Crystal	System	Theory	Remark	Result
gaseous Mg(vinyl)Cl	name: chloro(vinyl)magnesium	ωB97X-D3(BJ)	-	Hirshfeld charge on the Mg atom 0.69 e; Hirshfeld charge on the vinyl ligand -0.31 e; Hirshfeld charge on the Cl atom -0.38 e
gaseous CFBr2I	name: dibromofluoroiodomethane	binary-encounter-Bethe (BEB) theory on Hartree-Fock orbitals with an ωB97M-V threshold	not checked against measurements	total electron-impact ionization cross section at 70 eV 14.6 Å²; total electron-impact ionization cross section at 100 eV 13.9 Å²; total electron-impact ionization cross section at 200 eV 10.7 Å²; total electron-impact ionization cross section at 500 eV 6.17 Å²; total electron-impact ionization cross section at 1000 eV 3.71 Å²
bare Ru(0001) surface	reaction Hf(NMe2)4 → C8H23HfN4* + H* (by C-H scission; Hf(NMe2)4 = tetrakis(dimethylamido)hafnium) at a full inhibitor layer of chlorotrimethylsilane (bound by SiMe3Cl → SiC3H8Cl* + ½ H2; 1.9 per nm²), less one molecule per cell,, 1.57 nm² slab cell, gas phase at 10 Pa	transition-state theory on r2SCAN+rVV10	not checked against measurements; the inhibitors move aside, over an unknown barrier; the reference layer relaxed to a lower form; with estimated vibrations	log10 of the net rate per site in s⁻¹, ignoring competing reactions (150 °C) 4.1; log10 of the net rate per site in s⁻¹, ignoring competing reactions (250 °C) 4.1; log10 of the net rate per site in s⁻¹, ignoring competing reactions (350 °C) 4.0
gas-phase dissociative electron attachment e⁻ + Ta(NEt)Cl3 → TaCl3 + NEt⁻	-	PBE0-D3(BJ)//ωB97X-D3(BJ)	not checked against measurements; a ground state's spin is unsure	thermochemical threshold energy at 0 K 5.87 eV